DFT results

## ordered CuCd0.5Zn0.5O2 (space group Cm, monoclinic)
GGA-PBEsol results
density of states within about 0.2 eV of the Fermi level: 0.773 states/eV per atom
spin polarisation near the Fermi level: -20.97 %
largest spin moment on one atom: 0.240 μB